Computed values

InGaPSb (Pmm2), under biaxial strain of +1.6% in the (010) plane by GGA-PBEsol (remark: without LO-TO splitting) → highest zone-center phonon frequency 293 cm⁻¹
PSN (Pmm2) by MACE-MPA-0 (machine-learned potential) (remark: without LO-TO splitting) → highest zone-center phonon frequency 708 cm⁻¹
scandium orthoniobate (Cmmm), +0.75% [100] uniaxial strain by MACE-MPA-0 (machine-learned potential) (remark: without LO-TO splitting) → highest zone-center phonon frequency 734 cm⁻¹
TiVO₄ (I4̄m2) by SevenNet-0 (machine-learned potential) (remark: without LO-TO splitting) → highest zone-center phonon frequency 482 cm⁻¹